With PBEsol, we obtain for tetragonal Mg₂Sc₂Li [No. 139] an electronic DOS in a window of about ±0.2 eV centered on the Fermi energy of 1.026 states/eV per atom, a modulus of rigidity (Hill average) of 25.27 GPa, a Hill-averaged Young's modulus of 63.52 GPa, an elastic modulus C11 of 63.98 GPa, an elastic modulus C12 of 28.00 GPa and an elastic modulus C13 of 38.19 GPa. Calculations on tetragonal La₂PdPtGe₂N₂ [No. 115] (+1.6% [110] uniaxial strain) with TM yield an electronic DOS in a window of about ±0.2 eV centered on the Fermi energy of 0.406 states/eV per atom. With AM05, we obtain for cubic BaSrMnVO₆ [No. 216] an electronic DOS in a window of about ±0.2 eV centered on the Fermi energy of 0.231 states/eV per atom, a spin polarization near E_F of -48.13 % and a maximum atom-resolved spin moment of 2.275 μ_B. Calculations on AlB2-type tantalum diboride [No. 191] with TPSS yield an electronic DOS in a window of about ±0.2 eV centered on the Fermi energy of 0.339 states/eV per atom and a mean carrier speed at the Fermi energy of 8.713 10⁵ m/s.